Calculated properties

Calculations on P trapped at a vacancy of Al in CoAl (Pm-3m) (P next to 8 Co and 6 Al) with PBEsol on rescaled r2SCAN geometries (remark: not checked against measurements; run without spin, though r2SCAN would give the crystal moments; the small cell strains the interstitial, raising its energy) yield a binding energy E_b between the vacancy and the P interstitial (zero-point vibrations omitted, positive if binding is favourable) of 8.15 eV and an E_b(P–vacancy) for interstitial P (positive = bound, incl. r²SCAN ZPE) of 8.18 eV. Calculations on the bound P–vacancy pair, with the vacancy on the N site, in cubic TiN (Fm-3m) (P adjacent to 6 Ti) with PBEsol on rescaled r2SCAN geometries (remark: not checked against measurements; the small cell strains the interstitial, raising its energy) yield a binding energy E_b between the vacancy and the P interstitial (zero-point vibrations omitted, positive if binding is favourable) of 6.73 eV and an E_b(P–vacancy) for interstitial P (positive = bound, incl. r²SCAN ZPE) of 6.73 eV. Calculations on P trapped at a vacancy of Ru in Ru2Al3 (I4/mmm) (P next to 4 Ru and 5 Al, one Al atom moved from its own site to a site of Ru) with RPBE on rescaled r2SCAN geometries (remark: not checked against measurements) yield a binding energy E_b between the vacancy and the P interstitial (zero-point vibrations omitted, positive if binding is favourable) of 3.83 eV and an E_b(P–vacancy) for interstitial P (positive = bound, incl. r²SCAN ZPE) of 3.85 eV.